According to r²SCAN+rVV10, amorphous As18Sb24Se58 (at.%) (remark: a learned potential made the glass) has an average Born effective charge of As of 1.64 e, an average Born effective charge of Sb of 2.94 e and an average Born effective charge of Se of -1.73 e.
According to r²SCAN+rVV10, amorphous Si95Ba5 oxide (remark: a learned potential made the glass) has an average Born effective charge of Ba of 2.53 e, an average Born effective charge of O of -1.64 e and an average Born effective charge of Si of 3.24 e.